Calculated properties

* Li2TaPO6 (space group P4/m): GGA-PBE conduction-band effective mass 0.51 m_0
* AlGaInP3 (space group Cm), -1.5% uniaxial deformation along [010]: GGA-PBE conduction-band effective mass 0.12 m_0
* ZrGeSiS6 (space group P2): DFT-LDA conduction-band effective mass 0.99 m_0
* Sn2SSe (space group Amm2): rVV10 (remark: doubtful) conduction-band effective mass 0.21 m_0
* Cu3NbSe2S2 (space group Cmm2), -1% biaxial strain in the (001) plane: GGA-PBE (remark: doubtful) conduction-band effective mass 1.17 m_0
* SnHfO4 (space group P21/m): rev-vdW-DF2 conduction-band effective mass 0.42 m_0
* bromine(III) fluoride (space group Cmc21), (001) plane strained biaxially by +1%: PBE+D3(BJ) conduction-band effective mass 1.52 m_0
* LuGaO3 (space group Imm2): GGA-PBEsol conduction-band effective mass 0.32 m_0
* Ga2PAs (space group P-4m2): revTPSS conduction-band effective mass 0.08 m_0
* CuCNTe (space group R3m): PBE+D3 conduction-band effective mass 0.73 m_0
* ZnBaF2Cl2 (space group R-3m): GGA-PBEsol conduction-band effective mass 0.67 m_0
* SnGe3Si2N8 (space group Pm): r²SCAN conduction-band effective mass 0.30 m_0